compound; symmetry; system; theory; remark; log₁₀(N_vac/N_host) for a trapped P fraction of 0.5 at T = 100 °C; log₁₀(N_vac/N_host) for a trapped P fraction of 0.5 at T = 400 °C; log₁₀(N_vac/N_host) for a trapped P fraction of 0.5 at T = 800 °C
Ti2N; P42/mnm; one P atom captured by the Ti monovacancy; PBEsol on rescaled r2SCAN geometries; "not checked against measurements; the lowest interstitial has a host atom off its site, which may take a high barrier to reach; in the undisturbed crystal it would dissolve less, bind to vacancies more strongly and perhaps move faster"; -19.9; -11.3; -7.3
VSi2; P6222; one P atom captured by the Si monovacancy; PBEsol on rescaled r2SCAN geometries; not checked against measurements; -89.3; -49.9; -31.6
IrO2; P42/mnm; one P atom captured by the O monovacancy; r2SCAN+rVV10 on rescaled r2SCAN geometries; not checked against measurements; -35.6; -19.8; -12.5